DFT results

[r2SCAN+D3(BJ)] ordered Mg₂SeI₁.₅Br₀.₅ in Cm, no. 8: density = 4.357 g/cm^3, mean nearest-neighbour (NN) spacing = 2.771 Å, unit cell dimension a = 21.16 Å, lattice constant b = 3.971 Å, unit-cell edge length c = 6.863 Å, angle β between the conventional lattice vectors a and c = 108.9 °